orthorhombic B3 Ca1 H1 O6 (#33) by HSE06 hybrid DFT → computed E$_g$^dir 7.60 eV
orthorhombic Ir1 Rh1 Se3 (#29) by r2SCAN+rVV10 → shear elastic modulus 77 GPa, E-modulus 198 GPa